Q: What does r²SCAN give for interstitial O in a stack of amorphous Al2O3 between Mo(110) electrodes with 6.2 more O per nm² (3.3 Å inside the electrode from interface 1, 8.9×10¹³ per cm²) (remark: one site in one model)?
A: The closest-neighbor bond length of the O atom, to Mo is 2 Å and the Bader charge of the O atom is -1.29 e.